First-principles data

- amorphous In-Ga-Zn oxide (In:Ga:Zn = 5:1:3), Zn atom (bonded to 4 O; 3.85 Å from the defect) at an O vacancy (charge 0; the missing O was bonded to 3 In and 1 Ga; nearest metals In at 2.0 Å, In at 2.1 Å, In at 2.3 Å, Ga at 2.6 Å and In at 3.5 Å): DFT (r2SCAN) (remark: such values missed their lab check; a learned potential made the glass; it may ionize in a larger cell; the sign means little, as η is near 1) ⁶⁷Zn quadrupolar coupling constant C_Q 12.4 MHz, quadrupole asymmetry parameter η 0.94
- polar orthorhombic (Pca2_1) HfO$_{2}$, La on 6.25% of cation sites, compensating O vacancies on 1.56% of O sites, uncompensated O vacancies on 1.56% of O sites, zero stress, single Hf$_{30}$La$_{2}$O$_{62}$ SQS, single domain, axis 1 ∥ long axis, axis 3 ∥ P (fluorite reference): r²SCAN+rVV10 clamped-ion piezoelectric stress constant e33 0.55 C/m2, internal-strain contribution to the piezoelectric constant e33 -2.08 C/m2, clamped-ion component C33 of the elastic tensor 430 GPa
- 2H-WS$_{2}$, sulfur–tungsten divacancy, 2H polytype, at the measured lattice, charge 0, atom: W with 5 S at 2.28 to 2.42 Å, 2.3 Å from the defect: r²SCAN ΔSCF (remark: such values missed their lab check, which had only other elements) W 4f initial-state CLS vs. defect-free bulk 0.24 eV
- amorphous oxide of In and Ga in the atomic ratio 1:2, In atom (bonded to 5 O; 3.35 Å from the defect) at an O vacancy holding one H (charge +1; as H on metal; the missing O was bonded to 4 In; nearest metals In at 2.1 Å, In at 2.2 Å, In at 2.3 Å, Ga at 3.3 Å and In at 3.6 Å): DFT (r2SCAN) (remark: such values missed their lab check, which had only other elements; a learned potential made the glass) QCC C_Q for In-115 -180 MHz, quadrupole asymmetry parameter η 0.82
- B4 La2 Ni5 [#12], r2SCAN-optimized geometry with lattice parameters b < c < a: LAK mean Fermi velocity v$_{F}$ 3.12 ×10⁵ m/s
- short-circuited TaN(111)/Al$_{0.75}$Y$_{0.25}$N(0001)/TaN(111) capacitor with a wurtzite film and Ta-terminated electrodes, t$_{FE}$ = 8 cation layers, ordered alloy (minority-cation zigzag chains), B1-TaN strained to match the FE, single domain, abrupt electrode/FE interfaces: PBEsol with a finer k-mesh on r²SCAN+rVV10 geometries (remark: the same calculation in HSE06 missed its lab check; the electrode is strained by up to 7.8%; an electrode reconstructed) Schottky barrier for electrons Φ$_{Bn}$ (P away from the contact) 0.73 eV, electron barrier Φ$_{e}$ at the interface with positive bound polarization charge 1.09 eV, Φ$_{p}$ (P pointing away from the interface) 2.00 eV, hole Schottky barrier height with polarization pointing toward the interface 1.64 eV
- polar Pca2₁ phase of ZrO$_{2}$ with 6.25 cat.% Al and compensating vacancies on 1.56% of O sites, (001) film, -2% biaxial strain, Zr$_{30}$Al$_{2}$O$_{63}$ SQS cell, single domain, axis 1 = long axis, axis 3 ∥ P (fluorite reference): DFT (LDA) (remark: not checked against measurements; functionals disagree widely) piezoelectric coefficient e$_{33}$ -0.74 C/m2
- Pb2 Rh1 [#140], at the r2SCAN equilibrium geometry: DFT (r2SCAN) Sharvin conductance per unit area through the (001) plane 0.416 ×10¹⁵ S/m², Sharvin conductance per unit area through the (100) plane 0.513 ×10¹⁵ S/m², Sharvin conductance per unit area through the (110) plane 0.505 ×10¹⁵ S/m², Sharvin conductance per unit area through the (101) plane 0.459 ×10¹⁵ S/m², Sharvin conductance per unit area through the (111) plane 0.464 ×10¹⁵ S/m²
- reaction RuCp2* → Ru(cyclo[CCHCHCHCH])(Cp)* + H* on Ru(10-11): rev-vdW-DF2 (remark: this method missed its lab check) activation barrier relative to the adsorbed reactant 0.38 eV, transition-state energy referenced to the vapor-phase reactant -0.96 eV
- clean (111) facet of Cu, reaction Hf(NMe2)4 → C8H23HfN4* + H* (by C-H scission; Hf(NMe2)4 = tetrakis(dimethylamido)hafnium) at a full inhibitor layer of trichloro(propyl)silane (bound by Si(nPr)Cl3 → SiC3H7Cl2* + Cl*; 2.0 per nm²), less one molecule per cell,, at a gas pressure of 10 Pa, in a 1.48 nm² simulation cell: transition-state theory on r²SCAN+rVV10 (remark: not checked against measurements; assumes that the H is carried off; the inhibitors move aside, over an unknown barrier; with estimated vibrations) log10 of the net turnover frequency in s⁻¹ at 150 °C, neglecting competing reactions 1.7, log10 of the net turnover frequency in s⁻¹ at 250 °C, neglecting competing reactions 0.3, log10 of the net turnover frequency in s⁻¹ at 350 °C, neglecting competing reactions -0.6
- Cu2 O1 [#224], B interstitial defect: DFT (r2SCAN) (remark: this charge state isn't settled) minimum B–O interatomic distance in charge state +1 1.29 angstrom, minimum B–O interatomic distance in charge state 0 1.34 angstrom
- N2H4* dissociation to 2 NH2* on Rh(111) pre-covered with 4.0 Cl atoms/nm², 1.01 nm² of surface per periodic cell: rev-vdW-DF2 length of the breaking N-N bond at the TS 2.15 angstrom, absolute value of the transition-state imaginary frequency, frozen slab 146 cm⁻¹, net Bader charge of the adsorbate at the transition state -0.11 e, zero-point energy correction to the forward activation energy -0.14 eV
- alpha-Al$_{2}$O$_{3}$, C atom occupying an Al lattice site adjacent to a Zn atom occupying an Al lattice site, charge 0, atom: C with 3 O at 1.28 to 1.32 Å, part of the defect: DFT (r2SCAN) net Bader charge on C in the ground state 2.35 e
- amorphous oxide of Ga and Zn in the atomic ratio 2:1, O atom (bonded to 1 Ga and 2 Zn at 1.81 to 1.94 Å), no defects, quench #1: r²SCAN with semicore states (remark: such values missed their lab check; a learned potential made the glass) ¹⁷O quadrupole coupling constant (C_Q) 5.13 MHz
- the gas-phase reaction Ga(NMe2)3 + H2S → Ga(NMe2)2(SH) + HNMe2: transition-state theory on CCSD(T)//PBE0-D3(BJ) (remark: not checked against measurements; the reactants first form a complex; the barrier from the reactants' complex may be much higher) log10 k$_{eff}$ (s⁻¹) per molecule at 100 Pa co-reactant pressure and 200 °C 2.1, log10 k$_{eff}$ (s⁻¹) per molecule at 100 Pa co-reactant pressure and 300 °C 2.2, log10 k$_{eff}$ (s⁻¹) per molecule at 100 Pa co-reactant pressure and 400 °C 2.2
- 4H-SiC, Si vacancy, 4H polytype, charge -1, spin 3/2, on the hexagonal site of Si, about C3v symmetry, nucleus: C with 4 Si at 1.88 to 1.91 Å, 2.96 Å from the atom with the most spin, mean of 6 alike: r²SCAN on HSE06 geometries (remark: in a test radical the isotropic part was over 25% off the all-electron value) isotropic ¹³C hyperfine coupling constant 5.18 MHz, dipolar part of the ¹³C hyperfine interaction, (A∥ − A$_{iso}$)/2 1.44 MHz